[HISS] O interstitial near the interface between Al2O3 and As-terminated In0.5Ga0.5As(001), 0.0 Å into the amorphous Al2O3 from interface 1, the upper As-terminated (001) face of In0.5Ga0.5As against Al2O3, bonded to 2 Al + 1 Ga at charge 0, bonded to 2 Al at charge -2 (remark: one site in one model; one charge is only metastable; the glass itself may hold the carrier; the defect moves or rebonds away from this site; the same calculation in HSE06 missed its lab check): (0/-2) charge transition level above the VBM of In0.5Ga0.5As = 1.10 eV